Crystal & Case & Theory & Remark & C$_Q$(⁶⁹Ga) [MHz] & EFG asymmetry (V$_{xx}$ − V$_{yy}$)/V$_{zz}$ & ∫(ρ↑ − ρ↓) dV over the atom's Voronoi cell [electrons] & Spin-up minus spin-down s occupation in the atom's PAW sphere [electrons] & Local p-channel spin population (PAW-sphere projection) [electrons] \\
\hline
alpha-GaN & Li$_{Ga}$–As$_{N}$ complex, charge +1, spin 1/2, about C1 symmetry, nucleus: Ga with 4 N at 1.91 to 2.26 Å and 1 Li at 2.51 Å, 4.02 Å from the atom with the most spin & HSE06 hybrid DFT & a lower, rearranged state exists & 55.4 & 0.15 & 0.004 & 0.001 & 0.003 \\